DFT results

gas-phase reaction Ti(NiPr2)(OMe)3 → Ti(OMe)3 + NiPr2 by ωB97M-V//PBE0-D3(BJ) (remark: not checked against measurements; unsure, as CCSD(T) disagrees) -> reaction enthalpy for bond cleavage at 298 K 277.5 kJ mol⁻¹, Gibbs free energy of reaction at 298 K and 1 bar 210 kJ mol⁻¹, Gibbs free energy of reaction at 500 K and 1 bar 161 kJ mol⁻¹, Gibbs free energy of reaction at 700 K and 1 bar 114 kJ mol⁻¹
elementary step SiH₃Cl* → SiH₃* + Cl* on the Si termination of tetragonal MoSi₂(112) at 12.1 nm⁻² O precoverage, 1.24 nm² cell by harmonic transition-state theory on rev-vdW-DF2 (remark: this method missed its lab check on clean surfaces' barriers; the surface itself rearranges; the layer has a lower arrangement that the search missed; may include a further rebuilding of the surface) -> log10 k_f(200 °C) in s⁻¹ -0.6, log10 k_f(300 °C) in s⁻¹ 1.7, log10 k_f(400 °C) in s⁻¹ 3.3, log₁₀(k_−1/s⁻¹), reverse step, per site with θ = 1 for each reacting adsorbate, T = 300 °C 2.6
pair of neutral P and Te atoms in vacuum, lowest electronic state found, head-on collision, by centre-of-mass energy by scalar-relativistic LDA (remark: not checked against measurements) -> apsis of the collision at 1000 eV 0.568 Å, apsis of the collision at 3000 eV 0.3821 Å
NbF₅(NH₃)(g) dissociating to NbF₅(g) and NH₃(g) by PBE0-D3(BJ)//ωB97X-D3(BJ) (remark: not checked against measurements) -> bond dissociation energy at 0 K 1.15 eV
the reaction Si(CH3)2(OC(CH3)(CHC(CH3)(O)))* → acac* + Si(CH3)2* on Co(0001), acac: acetylacetonate by optB88-vdW//rev-vdW-DF2 (remark: not checked against measurements) -> reaction energy with each species adsorbed separately 0.19 eV
gaseous Zn(MeCp), name: (methylcyclopentadienyl)zinc by ωB97M-V//ωB97X-D3(BJ) -> Zn 4s contribution to the orbital occupied by the extra electron in the rearranged anion 69 %, C 2p contribution to the orbital occupied by the extra electron in the rearranged anion 26 %, r.m.s. radius of the captured electron's orbital in the anion after structural rearrangement 2.2 Å
e + TaF₄(OH) → F + TaF₃(OH)+ + 2e (dissociative ionization, gas phase) by PBE0-D3(BJ)//ωB97X-D3(BJ) (remark: not checked against measurements) -> E_th (thermochemical, 0 K) 12.86 eV
amorphous Ga-Zn oxide (Ga:Zn = 1:2), Ga atom (bonded to 4 O at 1.83 to 1.89 Å), defect-free, quenched sample 1 by HSE06 on r2SCAN geometries (remark: such values missed their lab check; a learned potential made the glass) -> C_Q (e²qQ/h) of ⁷¹Ga 17.1 MHz
In-Ga-Zn oxide (amorphous, 1:3:6 metal atomic ratio), Ga atom (bonded to 4 O; 2.21 Å from the defect) at interstitial H (charge -1; as H on metal; nearest metals Ga at 1.7 Å, Zn at 1.8 Å, Ga at 2.2 Å, Ga at 2.6 Å and In at 3.5 Å) by HSE06 on r2SCAN geometries (remark: such values missed their lab check; a learned potential made the glass; usually not the lowest form at this charge) -> C_Q (e²qQ/h) of ⁷¹Ga 11.7 MHz
decomposition of surface-bound SiH₃N(CH₃)₂ to surface-bound SiH₂N(CH₃)₂ and hydrogen adatom on Mo(110) by harmonic transition-state theory on optB88-vdW//rev-vdW-DF2 (remark: the same calculation in rev-vdW-DF2 missed its lab check on barriers; it probably has a faster way to split) -> log10 k_f(200 °C) in s⁻¹ 12.8, log10 k_f(300 °C) in s⁻¹ 12.9, log10 k_f(400 °C) in s⁻¹ 12.9, log₁₀(k_−1/s⁻¹), reverse step, per site with θ = 1 for each reacting adsorbate, T = 300 °C 9.7, log10 γ at 300 °C, γ = reaction probability per gas-surface collision 0.0
amorphous GaZnO_x (Ga/Zn = 2/1), interstitial H (charge 0; as H on metal; nearest metals Zn at 1.8 Å, Zn at 1.9 Å, Zn at 2.8 Å, Zn at 3.1 Å and Ga at 3.3 Å) by HSE06 on r2SCAN geometries (remark: not checked against measurements; a learned potential made the glass; this form is never the stable one in HSE06) -> overall ESR hyperfine broadening from In, Ga and H nuclei (standard deviation σ) 18.1 mT, rms width of the whole ESR spectrum from In, Ga and H hyperfine coupling with the dominant nucleus omitted 0.6 mT, spin PR (fraction of the ~170-atom supercell) 0.026
anatase TiO2 in I41/amd, Sn on Ti's site, charge +1, spin 1/2, about C2v symmetry, nucleus: Sn with 6 O at 2.00 to 2.19 Å, part of the defect, 2.19 Å from the atom with the most spin by PBEsol on HSE06 geometries (remark: the isotropic part lacks core polarization) -> a_iso(¹¹⁹Sn) 157 MHz, axial component b of the tin-119 hyperfine tensor (A∥ = A_iso + 2b) 4.37 MHz
second transition state in the aqueous cleavage of the Si-F bond of Si(SiH3)3-F (a cluster model of silicon after a halogen's etch) by OH⁻, 4 further explicit waters, etchant at 1 mol/L, associative path; at this point: Si-F breaks by ωB97M-V/SMD//B3LYP-D4 -> WBI(Si–F_leaving) 0.14, charge of the central Si in Knizia's intrinsic atomic orbital scheme 0.62 e, charge of the departing F atom in the intrinsic atomic orbital basis -0.71 e
Al(Me-amd)(C2H5) adsorbed on Al-terminated θ-CuAl2(001), Me-amd: N,N'-dimethylacetamidinate by rev-vdW-DF2 -> shortest Al_ads–Al_surf distance 2.61 Å, minimum bond length from adsorbed-species nitrogen to surface aluminum 1.97 Å, minimum bond length from adsorbed-species carbon to surface aluminum 2.11 Å, longest intra-adsorbate Al-C bond length 2.55 Å, longest C-C bond length in the adsorbate 1.54 Å, longest intra-adsorbate Al-N bond length 1.98 Å
V_O near the SiO₂/GaN interface on the polar faces of GaN, 3.0 Å into the amorphous SiO2 from interface 1, the Ga face, (0001), of GaN against SiO2, total charge 0, reaction: Si-Si + H2 → Si-H + H-Si by RPBE (remark: one path at one site in one model; may include a change elsewhere in the stack; not checked against measurements) -> forward barrier height 2.53 eV, reverse energy barrier 2.41 eV, reaction energy ΔE_r (E_FS − E_IS) 0.12 eV
Mo_Nb defect at the (112̄0) 180° domain wall in R3c LiNbO₃, the Y wall, charge +1, defect at (0.5, 0.5, 0.5) of the non-polar parent's rhombohedral cell, one defect per 82 Å² of wall by PBEsol on r2SCAN+rVV10 geometries (remark: not checked against measurements; uncorrected for its images' field, which can attract the wall) -> E_b (wall step through the defect, easier direction) 0.167 eV, ΔE‡ of the domain-wall step through the defect, harder direction 0.168 eV, highest overall energy barrier for domain-wall motion past the defect in the easier direction 0.269 eV, overall activation energy for the domain wall to cross the defect, harder direction 0.271 eV
α-Si3N4 in P31c, Na on Si's site, on the 6c site with 4 N neighbours at a mean 1.74 Å, with the pure elements as reservoirs by r2SCAN with HSE06 band edges (remark: not converged with the cell's size; not checked against measurements) -> defect formation energy E^f for a mid-gap Fermi level 5.97 eV, preferred defect charge q with the electron chemical potential at mid-gap -1 e
InGaZnO₄ in a low-density amorphous state at 5.24 g/cm³, O atom (bonded to 1 In and 2 Ga; 3.61 Å from the defect) at an O vacancy holding one H (charge +1; as H on metal; the missing O was bonded to 2 In and 1 Zn; nearest metals In at 2.0 Å, In at 2.1 Å, Zn at 2.2 Å, Zn at 3.1 Å and Ga at 3.2 Å) by LAK on r2SCAN geometries (remark: such values missed their lab check; a learned potential made the glass) -> nuclear quadrupole coupling constant C_Q of ¹⁷O 3.31 MHz
monoclinic (P21/c) ZrO2 with Y on 6.25% of the cation sites and compensating vacancies on 1.56% of the O sites, stress-free, one quasi-random Zr30Y2O63 cell by HSE06 on r2SCAN+rVV10 geometries (remark: not checked against measurements) -> highest occupied electronic level measured from that of the polar Pca2_1 structure, with energies lined up at the anions 0.02 eV, anion-aligned conduction band edge, with the polar Pca21 phase's conduction band edge as zero 0.30 eV
diamond cubic Si in Fd3̄m, cubic, N–Ge complex (Nᵢ–Ge(Si)), charge +1, atom: N with 3 Si at 1.70 to 1.78 Å, part of the defect by HSE06 ΔSCF on r2SCAN geometries (remark: such values missed their lab check; one k-point can split like atoms by about 0.3 eV) -> N 1s core-level shift with respect to N_Si in the -1 charge state 0.64 eV
HfCuSi₂ (hafnium copper silicide) in P4/nmm, tetragonal, r2SCAN structure by r2SCAN+SOC -> ballistic-limit conductance per cross-sectional area, current crossing the (001) plane 0.400 ×10¹⁵ S/m², ballistic-limit conductance per cross-sectional area, current crossing the (100) plane 0.553 ×10¹⁵ S/m², ballistic-limit conductance per cross-sectional area, current crossing the (110) plane 0.511 ×10¹⁵ S/m², ballistic-limit conductance per cross-sectional area, current crossing the (101) plane 0.543 ×10¹⁵ S/m², ballistic-limit conductance per cross-sectional area, current crossing the (111) plane 0.513 ×10¹⁵ S/m²
Nb-Ir compound NbIr in P4/mmm, tetragonal by RPBE (remark: not checked against measurements; the phonons aren't converged; the lattice has imaginary phonons at 295 K in one or more functionals) -> (ρ₀λ)_a, constant mean free path 5.78 ×10⁻¹⁶ Ω m², resistivity–mean free path product for transport along c, constant-λ approximation 6.32 ×10⁻¹⁶ Ω m², product of bulk resistivity and electron mean free path, averaged over current directions, with constant mean free path 5.95 ×10⁻¹⁶ Ω m²
gas-phase dissociative ionization e⁻ + GaH2(NEtMe) → GaH2 + NEtMe⁺ (rearranged) + 2 e⁻ by ωB97M-V//ωB97X-D3(BJ) (remark: not checked against measurements) -> E_th (thermochemical, 0 K) 8.55 eV
the gas-phase dissociative ionization e⁻ + TiO(OH) → TiO + OH⁺ + 2 e⁻ by B2GP-PLYP-D3(BJ)//ωB97X-D3(BJ) (remark: not checked against measurements) -> E_th (thermochemical, 0 K) 17.49 eV